Simulation summary

ZnPdPtSi2 in C2, No. 5 was studied in DFT (r2SCAN), where its volumetric mass density equals 8.767 g/cm3, its mean nearest-neighbour distance equals 2.458 Å, its average nearest-neighbor distance around Pt (CN = 9) equals 2.604 Å and its average nearest-neighbor distance around Pd (CN = 9) equals 2.620 Å.
Within DFT (r2SCAN), W2VMo in Fm-3m is found to have a volumetric mass density of 14.13 g/cm3, a mean nearest-neighbour distance of 2.698 Å, a cell parameter a of 6.230 Å and an avg. NN distance at the W site (8 neighbors) of 2.698 Å.
Within DFT (r2SCAN), indium antimonate in I4_1/amd, No. 141 is found to have a volumetric mass density of 6.144 g/cm3, a mean nearest-neighbour distance of 1.926 Å, a cell parameter a of 6.933 Å, a lattice constant c of 6.760 Å and an avg. NN distance at the Sb site (4 neighbors) of 1.880 Å. Experimentally, InSbO4 (monoclinic) has a density of 6.89 g/cm³.
Within DFT (r2SCAN), KNa2As in R3m, No. 160 is found to have a volumetric mass density of 2.072 g/cm3, a mean nearest-neighbour distance of 3.033 Å, a cell parameter a of 5.045 Å, a lattice constant c of 17.45 Å and an avg. NN distance at the As site (10 neighbors) of 3.259 Å.
Within DFT (r2SCAN), RbScGeBr5Cl in P1, No. 1 is found to have a volumetric mass density of 3.300 g/cm3, a mean nearest-neighbour distance of 2.693 Å, a cell parameter a of 6.984 Å, a b-axis length of 6.992 Å, a lattice constant c of 7.523 Å and an average nearest-neighbor distance around Cl (CN = 2) of 2.595 Å.
Within DFT (r2SCAN), Ga2Al3Sb5 in C2 is found to have a volumetric mass density of 4.702 g/cm3, a mean nearest-neighbour distance of 2.665 Å, a cell parameter a of 13.78 Å, a b-axis length of 6.165 Å, a lattice constant c of 9.747 Å and a β (conventional cell) of 135.0 °.
Within DFT (r2SCAN), Ni3PdAg in C2/c, No. 15 is found to have a volumetric mass density of 10.02 g/cm3, a mean nearest-neighbour distance of 2.542 Å, a cell parameter a of 4.513 Å, a b-axis length of 13.38 Å, a lattice constant c of 4.526 Å and a β (conventional cell) of 108.8 °.
RbSnGaF6 in P1, No. 1 was studied in DFT (PBEsol), where its volumetric mass density equals 4.318 g/cm3, its b-axis length equals 5.632 Å and its lattice constant c equals 5.661 Å.